DFT results

formula & space group & system & method & remark & result \\
\hline
bare diamond(001) (2×1) surface & - & neutral Ge atom on C's site, 1.01 nm² cell & HSE06-D3(BJ)//r2SCAN+rVV10 & r2SCAN+rVV10 missed its lab check; its electronic state is in doubt & ΔE(9→2), negative when favorable -3.04 eV; ΔE(9→3) between dimer rows, negative when favorable -2.52 eV \\
MoC & P$\bar{6}$m2, no. 187 & F in an interstitial position ($\mathrm{F_{i}}$), another low site, F takes a site of C and pushes that atom out, F next to 6 Mo and 3 C, host C displaced off the lattice sites, 0.43 Å from the nearest ideal C site & PBEsol on rescaled r2SCAN geometries & not checked against measurements & E − E$_{ref}$ (no ZPE, ref. = most stable site in r2SCAN, with F adjacent to 3 Mo + 6 C) -0.16 eV \\